First-principles data

LiTi5C4O2 (P-3m1), (0001) surface by r²SCAN -> work function Φ 1.42 eV
InGeS (P-3m1), carriers: holes by PBEsol, with HSE06's band energies -> full-matrix-element hole mobility along the axis where it is largest 380 cm² V⁻¹ s⁻¹, μp in the basal plane of a uniaxial (tetragonal, trigonal or hexagonal) crystal 380 cm² V⁻¹ s⁻¹, hole weighted mobility μw (mobility × DOS mass^(3/2)) 130 cm² V⁻¹ s⁻¹, momentum scattering time of holes 38 fs, abs(S) at nh = 10¹⁸ cm⁻³ (same model) 350 μV K⁻¹, m*_DOS,h (HSE06 bands) 0.62 mₑ
ZnBe2Te3 (Cmc21), temperature: 300 by r2SCAN+rVV10 -> max. principal κL (300 K, BTE, r2SCAN) 19.75 W/m·K, average LTC at room temperature excluding isotope scattering, from r2SCAN Boltzmann transport calculations 20.07 W/m·K, relative weight of four-phonon processes in the scattering of heat-conducting phonons at room temperature (r2SCAN Boltzmann transport) 7.2 %, phonon mean-free-path at a normalised accumulated thermal conductivity of 0.5 at room temperature (Peierls–Boltzmann equation, r²SCAN) 216.6 nm, κph,a (300 K, r2SCAN BTE) 17.57 W/m·K, lattice thermal conductivity along the b axis at room temperature (BTE, r2SCAN) 18.35 W/m·K
SrMnSn (No. 129), (001) surface by r²SCAN -> γ_surf 0.39 J/m^2
UV(BO3)2 (No. 148) by r2SCAN+U -> calculated Eg 0.90 eV
ThB4 (P4/mbm) by r²SCAN -> room-temperature resistivity 9.8 μΩ-cm
MgO (P63/mmc) by r²SCAN -> density 3.59 g/cm^3, decomposition energy (negative if stable) 27 meV per atom, cohesive energy (E_coh) 5.22 eV per atom [measured: MgO (Fm-3m): cohesive energy 998.57 kJ/mol (standard enthalpy of atomisation at 298 K); MgO (periclase, Fm-3m): density 3.6 g/cm³ (specific gravity)]
Mn3SbTe2 (Cm), wavelength: 633, thickness: 10 by r2SCAN, from the optical spectrum -> free-carrier plasma frequency ωp 1.70 eV
TiNbV3Mo (No. 160), spin-orbit: if heavy by linear response in r2SCAN -> λep (r2SCAN, with any SOC correction) 0.71
Sn4Sb (R-3m) by r²SCAN -> density 6.85 g/cm^3, decomposition energy (negative if stable) 99 meV per atom, cohesive energy (E_coh) 3.03 eV per atom, DOS at the Fermi level 0.44 per eV per atom
CuCrSnS3 (No. 62) by r2SCAN+rVV10 -> bulk elastic modulus 51 GPa
gadolinium aluminum garnet (Gd3Al5O12) by r²SCAN (remark: the magnetic order is undecided) -> magnetization M 0.00 Bohr magnetons per atom
Ta2Si4O13 (No. 150) by r²SCAN -> modulus of rigidity 32 GPa, E-modulus 83 GPa
Th2SiH2S (No. 164) by r²SCAN -> modulus of rigidity 66 GPa, E-modulus 163 GPa
V3NiB5 (No. 63) by phonons alone in r2SCAN, at 300 K -> r2SCAN electron mean free path at room temperature 5.0 nm
MnAlSi (No. 107) by r2SCAN+rVV10 -> density 5.15 g/cm^3, decomposition energy (negative if stable) 30 meV per atom, cohesive energy (E_coh) 4.32 eV per atom